Computed values

formula & symmetry & functional & result \\
\hline
Ga4P2AsSb & P-42m & GFN1-xTB (tight binding) & shear modulus (Hill average) 29.71 GPa; Young's modulus (Hill average) 77.09 GPa; elastic constant C11 91.95 GPa; elastic constant C12 50.45 GPa; elastic constant C13 48.60 GPa; elastic constant C33 91.42 GPa \\
GaAlPSb & P3m1 & PET-OMat-S (machine-learned potential) & shear modulus (Hill average) 31.42 GPa; Young's modulus (Hill average) 79.73 GPa; elastic constant C11 98.52 GPa; elastic constant C12 37.82 GPa; elastic constant C13 30.84 GPa; elastic constant C33 122.4 GPa \\
Cs2K3NaO2Te & P-4m2 & MACE-MPA-0 (machine-learned potential) & shear modulus (Hill average) 7.57 GPa; Young's modulus (Hill average) 19.83 GPa; elastic constant C11 31.17 GPa; elastic constant C12 6.92 GPa; elastic constant C13 12.23 GPa; elastic constant C33 31.21 GPa \\
InGa3Al2N6 & Cm & MACE-MPA-0 (machine-learned potential) & shear modulus (Hill average) 95.58 GPa; Young's modulus (Hill average) 239.6 GPa; Poisson's ratio (Hill average) 0.254; Vickers hardness (empirical estimate) 14.43 GPa; longitudinal speed of sound in a polycrystal 7.363 km/s; transverse speed of sound in a polycrystal 4.231 km/s \\
Nb2ZrO6 & Immm & SevenNet-0 (machine-learned potential) & shear modulus (Hill average) 64.32 GPa; Young's modulus (Hill average) 174.6 GPa; Poisson's ratio (Hill average) 0.357; longitudinal speed of sound in a polycrystal 6.760 km/s; transverse speed of sound in a polycrystal 3.185 km/s; elastic Debye temperature 482.0 K \\
TaVN2 & Pmm2 & PET-OMAD-S (machine-learned potential) & shear modulus (Hill average) 214.7 GPa; Young's modulus (Hill average) 522.5 GPa; Poisson's ratio (Hill average) 0.217; longitudinal speed of sound in a polycrystal 7.261 km/s; transverse speed of sound in a polycrystal 4.366 km/s; elastic Debye temperature 676.9 K \\
Cd2Hg2SeTe3 & Cm & PET-MAD-S 1.6+D3(BJ) (machine-learned potential) & shear modulus (Hill average) 10.51 GPa; Young's modulus (Hill average) 29.12 GPa; Poisson's ratio (Hill average) 0.385; longitudinal speed of sound in a polycrystal 2.874 km/s; transverse speed of sound in a polycrystal 1.244 km/s; elastic Debye temperature 130.1 K \\
FeCo2Pd & P2/m & EAM (force field) & shear modulus (Hill average) 53.35 GPa; Young's modulus (Hill average) 144.6 GPa; Poisson's ratio (Hill average) 0.355; longitudinal speed of sound in a polycrystal 5.016 km/s; transverse speed of sound in a polycrystal 2.380 km/s; elastic Debye temperature 344.9 K \\